Computed values

TiN(100) (bare) vs. a-Si3N4 (NH2: 4.3 nm⁻², NH: 4.3 nm⁻²), initial uptake of (2,4-dimethylpentadienyl)(ethylcyclopentadienyl)ruthenium after the inhibitor bis(dimethylamino)dimethylsilane (100 Pa; a full layer wherever it stays), at 10 Pa precursor by transition-state theory on optB88-vdW//r2SCAN+rVV10 (no better than guessing on published processes) (remark: r2SCAN+rVV10 missed its lab check on sticking probabilities; first steps on ideal surfaces, not a film's selectivity; one patch of a glass that a learned potential made; the limits are for a further step that takes 1 s or no time; the slab has a lower form; this approach missed its lab check on selectivity; uptake on Si3N4 may be too low; uptake on TiN(100) may be too low) -> lower limit of log10 of the uptake rate on TiN(100) over that on Si3N4 at 350 °C 1.1, upper limit of the common logarithm of the ratio of the uptake rate on the (100) surface of TiN to that on Si3N4 at 350 °C 4.6